DFT results

formula & symmetry & case & theory & Fe-site bond length averaged over the 6 nearest neighbours [angstrom] \\
\hline
rutile iron(II) fluoride & - & at the lattice parameters of MnF₂ & PBEsol & 2.120 \\
FeCoSb4 & P2/m & - & PBEsol & 2.535 \\